InAlTe3 [Cc, monoclinic] was studied in PBEsol, with HSE06's band energies, where its acoustic-phonon resistivity share ρac/ρ for electrons (nearest 5%) equals 5 %, its electron momentum relaxation time equals 32 fs, its electron mobility along the highest-mobility axis (full matrix elements) equals 240 cm²/Vs, its thermopower magnitude at an electron density of 10¹⁸ cm⁻³ from the same model equals 380 μV/K, its m*_DOS (electrons, HSE06 bands) equals 0.45 m0 and its acoustic-phonon contribution to the hole resistivity, to the nearest 5% equals 10 %. Within PBEsol, with HSE06's band energies, Nb3SBr4Cl3 [P3m1] (carriers: electrons) is found to have an acoustic-phonon resistivity share ρac/ρ for electrons (nearest 5%) of 0.00 % and a m*_DOS (electrons, HSE06 bands) of 5.83 m0.